First-principles data

We ran HSE06 on r2SCAN geometries on an O atom (bonded to 3 In and 1 Zn; to 2 In and 1 Zn without the defect; 3.61 Å from the defect) at interstitial H (charge -1; as a hydroxyl; nearest metals Ga at 2.4 Å, In at 2.7 Å, In at 2.7 Å, In at 2.8 Å and In at 2.8 Å) in amorphous indium gallium zinc oxide with an atomic ratio of In:Ga:Zn = 2:1:1 (remark: such values missed their lab check; a learned potential made the glass; metals trap two of the electrons, and in HSE06 such forms are almost never as stable as charge +1) and found that its nuclear quadrupole coupling constant C_Q of ¹⁷O is 3.87 MHz.

We ran rev-vdW-DF2//r2SCAN+rVV10 on the reaction HfCl4 → HfCl3* + Cl* at a full inhibitor layer of N,N-dimethylaniline (bound by PhNMe2 → C8H10N* + ½ H2; 2.0 per nm²), less one molecule per cell, on clean W(110) (1.48 nm² cell) (remark: not checked against measurements; from a constrained structure, not a true saddle) and found that its apparent activation energy relative to the separated reactants is -2.92 eV, its surface reaction barrier starting from the adsorbed state is 0.23 eV and its change in transition-state energy on inhibition, inhibited minus uninhibited, most favourable site on each surface is -0.30 eV.

We ran r2SCAN+rVV10 on EtCOOH adsorbed on Si(100)-(2×1), with one Cl on each dimer atom (coverage 0.85 per nm², intact) (remark: not checked against measurements; at best metastable, as a reacted form is lower in r2SCAN+rVV10) and found that its Ead (negative values indicate attraction to the surface) is -0.31 eV.

We ran rev-vdW-DF2 on r2SCAN+rVV10 geometries on one Ar atom in amorphous SiO_x (x = 1.75) in a supercell of composition Si40O70 (at one cell's lowest site, centred 3.38 Å from the nearest atom of the undisturbed glass, closest contact Ar to O 3.41 Å) (remark: not checked against measurements; the glass is a bond-switching model) and found that its E(host + dissolved gas) − E(host) − E(free gas) is -0.26 eV.

We ran ωB97X-D3(BJ) on gaseous SiH2ClBr⁻ (doublet, anion of: bromochlorosilane) and found that its vibrational zero-point energy is 0.483 eV, its harmonic frequency of the softest vibrational mode is 137 cm^-1 and its highest harmonic frequency is 2191 cm^-1.

We ran r2SCAN+rVV10 on a C atom (bonded to O and Ru) of intact adsorbed tricarbonyl(2,3-dimethylbutadiene)ruthenium on (110) surface of molybdenum with a 2×1 superstructure of oxygen in threefold hollows at half-monolayer coverage (coverage 0.89 per nm²) (remark: at best metastable, as a reacted form is lower) and found that its interatomic distance between bonded C and O atoms is 1.14 angstrom, its interatomic distance between bonded C and Ru atoms is 1.86 angstrom and its vertical offset Δz from the highest non-H atom of the pre-adsorption surface is 2.3 angstrom.

When the reaction Ge-S + H2O → Ge-OH + H-S of one molecule with one Ge-S bond in amorphous GeS2 (at one 2.15 Å bond picked for a low transition state, with the attacked Ge bonded to 3 S, and the leaving S to 2 Ge at an angle of 105° to the bond) is calculated with r2SCAN on r2SCAN+rVV10 geometries (remark: the same calculation in r2SCAN+rVV10 missed its lab check on reaction energies; a learned potential made the glass; the attacked bond doesn't fully break), the E(product) − E(empty glass) − E(free molecule) is -0.63 eV.

When a Ga atom (bonded to 3 O at 1.81 to 1.90 Å and 1 N at 2.03 Å; 5.4 Å from the defect's centre; 1.2 Å into the amorphous SiO2 from the interface at the N face (000-1) of GaN) at interstitial H (charge +1; 2.4 Å into the amorphous SiO2 from the interface at the N face (000-1) of GaN) in a stack of GaN/SiO2 heterostructure formed on the polar surfaces of GaN is calculated with HSE06 (remark: one small model of the interface), the ground-state IAO charge of Ga is 1.16 e.

We ran HSE06-D3(BJ)//r2SCAN+rVV10 on the reaction C4H12NSi* + H2O → C4H13NOSi + H* at a full inhibitor layer of bis(dimethylamino)dimethylsilane (bound by SiMe2(NMe2)2 + H* → SiC4H12N* + C2H7N; 2.1 per nm²) on amorphous SiO2 with 4.1 OH per 100 Å² of surface (1.45 nm² cell) (remark: r2SCAN+rVV10 missed its lab check on layers' densities and losses; one patch of a glass that a learned potential made; the slab has a lower form) and found that its surface reaction barrier starting from the adsorbed state is 1.56 eV, its apparent activation energy relative to the separated reactants is 0.97 eV, its reaction energy before product desorption, relative to the separated reactants is -0.07 eV, its E(separated products) − E(separated reactants) is 0.63 eV and its desorption energy E_des of the gas-phase product is 0.70 eV.

We ran harmonic transition-state theory on optB88-vdW//rev-vdW-DF2 on the NH3 + O → NH2 + OH reaction with all species adsorbed on Al/Ni-terminated NiAl(110) (remark: the same calculation in rev-vdW-DF2 missed its lab check on barriers) and found that its log10 of the forward rate coefficient in s⁻¹ per surface site at 200 °C, for unit coverages of the reactants is 4.0, its log10 of the forward rate coefficient in s⁻¹ per surface site at 300 °C, for unit coverages of the reactants is 5.4, its log10 of the forward rate coefficient in s⁻¹ per surface site at 400 °C, for unit coverages of the reactants is 6.4 and its lg(k_rev/s⁻¹) at 300 °C, site-normalised, unit coverages is 9.9.

When a Si-for-S substitution in cubic cadmium sulfide (F-43m) is calculated with r2SCAN with HSE06 band edges (remark: a further charge may be stable), the highest stable defect charge state is 4 e and the lowest stable defect charge state is -1 e.

We ran ωB97M-V/SMD//B3LYP-D4 on the first transition state in the aqueous cleavage of the Si-C bond of Si(OH)3-CH2SiH3 (a cluster model of SiC or SiCO) by OH⁻ (2 further explicit waters, etchant at 1 mol/L, associative path; at this point: Si-O forms) and found that its Si(central)–C(leaving) Wiberg index is 0.74, its partial charge on the central Si from IAO population analysis is 1.79 e, its partial charge on the leaving carbon from intrinsic atomic orbital analysis is -1.12 e and its Wiberg bond order (WBO) of the forming silicon–oxygen bond is 0.22.